Computed values

We ran G0W0@ωB97X-D3(BJ)//ωB97X-D3(BJ) on gaseous C6H5F (name: fluorobenzene) and found that its vertical ionization energy from occupied level 7 (counted from the HOMO, degenerate levels as one) is 15.1 eV, its vertical ionization energy from occupied level 8 (counted from the HOMO, degenerate levels as one) is 15.5 eV, its vertical ionization energy from occupied level 9 (counted from the HOMO, degenerate levels as one) is 16.2 eV, its vertical ionization energy from occupied level 10 (counted from the HOMO, degenerate levels as one) is 16.7 eV, its vertical ionization energy from occupied level 11 (counted from the HOMO, degenerate levels as one) is 17.0 eV and its vertical ionization energy from occupied level 12 (counted from the HOMO, degenerate levels as one) is 18.4 eV. We ran RPBE//rev-vdW-DF2 on the reaction MoO2Br2* → MoOBr2* + O* on Si-terminated Mo3Si(110) precovered with 3.7 N(CH3)2 per nm² (1.35 nm² cell) (remark: the layer rearranges into a higher form than its reference, and a lower one may exist; the search may have missed a lower arrangement of the layer) and found that its energy of the activated complex relative to the reactant in the gas phase is 1.07 eV and its transition-state energy relative to that on the clean surface, both referenced to the gas phase is 1.69 eV. When the $\mathrm{F_{O}}$–$\mathrm{Be_{Ga}}$ complex in β-Ga$_2$O$_3$ (space group C2/m, monoclinic) (charge 0, at a 4-fold site of Ga and a 3-fold site of O, Cs symmetry, local vibrational mode: the 2nd highest of 2) is calculated with PBEsol at r2SCAN's lattice (remark: its lab check passed, but had no case like this; may lie within the host's longitudinal optical band), the harmonic frequency is 830 1/cm. When the $\mathrm{Ta_{Hf}}$–$\mathrm{La_{Zr}}$ complex in ordered Hf$_{0.5}$Zr$_{0.5}$O$_2$ (space group Pc, monoclinic) (polar orthorhombic phase, Hf and Zr in alternate (001) planes, charge -1, spin 1/2, about C1 symmetry, nucleus: O with 1 Hf at 2.07 Å, 2 Zr at 2.19 to 2.20 Å and 1 Ta at 2.30 Å, 2.3 Å from the atom with the most spin) is calculated with DD-PBE0 on HSE06 geometries (remark: the sign means little, as η is near 1), the ¹⁷O quadrupolar coupling constant C$_Q$ is 0.97 MHz. We ran rev-vdW-DF2 on an ordered monolayer of the sulfonic acid C6H6O3S (R-SO3H → RSO3* + ½ H2, R = phenyl) on bare Al(111) (4.84 molecules per nm², 2 per cell) (remark: this kind of calculation missed its lab check; such tilts were far too large) and found that its average tail tilt angle from the surface normal is 14 deg. When the band of the bend of OH bonded to Hf (one mode per cell) at the reacting site before the step O-H* + TaCl5 → O-TaCl4* + HCl on hydroxylated (-111)-oriented monoclinic HfO$_2$ surface with 2.3 × 10¹⁴ terminal and 2.3 × 10¹⁴ bridging OH per cm² (1.3 nm² cell) is calculated with PBEsol (remark: such values missed their lab check in r2SCAN+rVV10), the harmonic vibrational frequency is 689 1/cm. We ran r2SCAN on B on Si's site with added H near the interface of nitrided SiO2 on 4H-SiC(11-20) (1.9 Å into the 4H-SiC from interface 1) (remark: one site in one model; not checked against measurements) and found that its binding energy with respect to atomic H (positive = exothermic binding), q = +1 → +1 is 3.70 eV, its binding energy with respect to atomic H (positive = exothermic binding), q = 0 → 0 is 3.99 eV, its binding energy with respect to atomic H (positive = exothermic binding), q = -1 → -1 is 1.24 eV, its E$_{bind}$ relative to an isolated H atom (Fermi energy at the 4H-SiC VBM, positive for exothermic binding) is 3.99 eV, its energy released on binding a free H atom with the Fermi level in the middle of the 4H-SiC band gap is 3.09 eV and its binding energy relative to an isolated H atom with the Fermi level at the conduction band minimum of 4H-SiC (positive = bound) is 1.78 eV. We ran rev-vdW-DF2 on gaseous FeC16H34N4, the monomer of Fe2(iPr-amd)4 (from the crystal with space group C2/c, 2 formula units per primitive cell) and found that its total dipole moment is 0.11 D. When a Ga atom (bonded to 4 O at 1.82 to 1.91 Å) in amorphous multicomponent oxide with In, Ga and Zn cations in a mole ratio of 1:2:1 (defect-free, quenched sample 5) is calculated with LAK on r2SCAN geometries (remark: such values missed their lab check; a learned potential made the glass), the ⁷¹Ga quadrupole coupling constant (C_Q) is 11.8 MHz. We ran rev-vdW-DF2 on the band of the rock of CH2 bonded to C and N (mixed with the torsion of OH bonded to Si; C-C stretch of CH2 bonded to two C; the 2nd highest in wavenumber of 4 such; one mode per cell) at the reacting site after the step O-H* + SiMe3(NC4H8) → O-SiMe2(NC4H8)* + CH4 on SiO$_2$(101) (α-cristobalite, 4.9 single silanols/nm²) (1.6 nm² cell) (remark: not checked against measurements; the product may have lower forms) and found that its infrared intensity I$_⊥$ (per cell, field perpendicular to the surface plane) is 0.5 km/mol. When gaseous Ti(OMe)4 (name: tetramethoxotitanium) is calculated with binary-encounter-Bethe (BEB) theory on G0W0 levels//ωB97X-D3(BJ) (remark: not checked against measurements), the total ionisation cross section σ$_{ion}$ for 12 eV electrons is 0.838 Å², the total ionisation cross section σ$_{ion}$ for 15 eV electrons is 2.75 Å², the total ionisation cross section σ$_{ion}$ for 20 eV electrons is 7.67 Å², the total ionisation cross section σ$_{ion}$ for 30 eV electrons is 14.9 Å², the total ionisation cross section σ$_{ion}$ for 50 eV electrons is 21.4 Å² and the total ionisation cross section σ$_{ion}$ for 70 eV electrons is 23.3 Å². When an O atom (neighbours In at 2.06 Å (which has 4 O), In at 2.18 Å (5 O), In at 2.20 Å (6 O); 3.26 Å from the defect) at an O vacancy holding one H (charge 0; as H on metal; the missing O was bonded to 2 In and 2 Ga; nearest metals Ga at 2.0 Å, Ga at 2.0 Å, In at 2.5 Å, In at 2.5 Å and In at 3.5 Å) in amorphous In-Ga-Zn oxide (In:Ga:Zn = 2:3:1) is calculated with HSE06 on r2SCAN geometries (remark: a learned potential made the glass; this form is never the stable one in HSE06), the s-orbital spin population in the atom's PAW sphere is 0.006 electrons and the on-site p spin magnetisation within the PAW radius is 0.045 electrons. When the band of the rock of CH3 bonded to N (the highest in wavenumber of 4 such; one mode per cell) at the reacting site before the step NMe2* → MeN=CH2* + H* (earlier: NMe2 is adsorbed alone) on uncovered (110) face of molybdenum (1.1 nm² cell) is calculated with r2SCAN+rVV10 (remark: not checked against measurements), the infrared intensity I$_⊥$ (per cell, field perpendicular to the surface plane) is 5.9 km/mol. When interstitial hydrogen in amorphous indium tantalum oxide (In:Ta = 5:1) (mean over sites) is calculated with r2SCAN (remark: a learned potential made the glass; not checked against measurements; leaves out levels buried in the valence band, so may be too shallow; some of its traps are shallow in r2SCAN, and may ionise in a larger cell), the occupied defect-level position referred to E$_{CBM}$ (Kohn-Sham), q = -1, as a hydroxyl beside two trapped electrons is -0.45 eV. When interstitial F in TiC (space group Fm-3m) (F takes a site of C and pushes that atom out, under 1 bar each of HF and H2, if no compound forms) is calculated with r2SCAN+rVV10 on rescaled r2SCAN geometries (remark: not checked against measurements), the base-10 logarithm of the solid solubility of fluorine at 100 °C in atoms per matrix atom is -29.1, the base-10 logarithm of the solid solubility of fluorine at 400 °C in atoms per matrix atom is -17.9 and the base-10 logarithm of the solid solubility of fluorine at 800 °C in atoms per matrix atom is -12.6. When the etch step CHF3(g) → CHF2 (on 1 Al and 1 O) + F (on 1 Al) (CHF3 breaking its C-F bond) on clean alpha-Al$_2$O$_3$ (1-102) (1.22 nm² cell) is calculated with transition-state theory on r2SCAN+rVV10 (remark: not checked against measurements), the log10 of the reaction rate per free site in s⁻¹ from the gas phase at 1 Torr and 250 °C is -4.7, the log10 of the reaction rate per free site in s⁻¹ from the gas phase at 1 Torr and 600 °C is -2.2, the log base 10 of the per-second reaction rate constant of the adsorbed species at 25 °C is -10.5, the log base 10 of the per-second reaction rate constant of the adsorbed species at 250 °C is -0.6 and the log base 10 of the per-second reaction rate constant of the adsorbed species at 600 °C is 4.8. We ran r2SCAN on near-interface N_O in a-SiO$_2$/a-InGaZnO$_4$ (model 2) (3.5 Å into the amorphous InGaZnO4 from interface 1) (remark: one site in one model; shallow levels aren't counted; includes a wider rearrangement of the stack) and found that its lowest-formation-energy charge state with the Fermi level at the valence band edge of amorphous InGaZnO$_4$ is 5 e. When a shorted capacitor of polar (Pca21) Hf0.5Zr0.5O2 (111) between Ru(0001) electrodes (6 cation planes thick, ordered alloy, hcp Ru strained to fit the film, abrupt single-domain model, polarization counted from cubic fluorite, with Zr in place of all the outermost cations at its top interface, polarized away from the top interface) is calculated with r2SCAN+rVV10 (remark: not checked against measurements), the out-of-plane internal field E$_{int}$ in the film (positive if parallel to the polarization) is 1.3 MV/cm. We ran CCSD(T)//ωB97X-D3(BJ) on the gas-phase dissociation Rh(allyl)(CO)2 → Rh(allyl)(CO) + CO (remark: not checked against measurements) and found that its D_0 is 1.90 eV. When a surface O atom (bonded to 4 La; 0.9 Å below the adsorbate-free surface's top heavy atom) beside reacted SiMe3Cl (split into C3H9Si (on O) and Cl (on La)) on pristine (0001) facet of hexagonal-phase La$_2$O$_3$ (coverage 0.83 per nm²) is calculated with r2SCAN ΔSCF on r2SCAN+rVV10 geometries (remark: its lab check passed, but had no case like this; the substrate's O line converged slowly; other products may be lower), the O 1s initial-state shift vs. the substrate line is -0.22 eV. We ran PBEsol ΔSCF on r2SCAN+rVV10 geometries on a Hf atom (bonded to 4 O, and to O of the surface) of intact adsorbed Hf(OtBu)4 on (2×2)-O/Ru(0001) (0.25 ML, hcp hollow) (coverage 0.57 per nm²) (remark: its lab check passed, but had no case like this; its calibration, in a metal, may not carry over; a bond of the surface opens; less sure for a transition metal in a compound) and found that its binding energy of the Hf 4f7/2 photoemission line (zero at the Fermi level, calibrated using one measured line) is 15.49 eV. When a shorted metal-ferroelectric-metal structure of Pca2_1 ZrO$_2$(111) with Ru(0001) as top and bottom electrodes (6 cation planes thick, hcp Ru strained to fit the film, abrupt single-domain model, polarization counted from cubic fluorite, with 1/2 O removed and 1/2 F added for each outermost cation at its top interface, polarized toward the top interface) is calculated with LDA on r2SCAN+rVV10 geometries (remark: not checked against measurements; includes any change in the interface's reconstruction), the energy change from the stoichiometric interface (relative to O2 and F2 at 0 K, uncorrected) is -0.16 eV per O replaced. We ran optB86b-vdW on r2SCAN geometries on the point defect $\mathrm{Hf_{Ta}}$ in NTa$_2$ (space group P-31m, trigonal) (remark: not checked against measurements) and found that its Hf impurity formation energy, referenced to bulk Hf and bulk Ta is -0.65 eV. When an O atom (neighbours In at 2.07 Å (which has 5 O), In at 2.08 Å (5 O), In at 2.17 Å (6 O); 2.62 Å from the defect) at an O vacancy (charge 0; the missing O was bonded to 3 In and 1 Zn; nearest metals In at 2.1 Å, In at 2.1 Å, Zn at 2.6 Å, In at 2.9 Å and Zn at 3.7 Å) in amorphous multicomponent oxide with In, Ga and Zn cations in a mole ratio of 10:1:1 is calculated with r2SCAN (remark: not checked against measurements; a learned potential made the glass; with the core hole its sign may differ), the initial-state O 1s core-level binding energy shift relative to the O average in the defect-free film is -0.08 eV and the initial-state ΔBE(O 1s) vs. the same atom without the defect is -0.72 eV.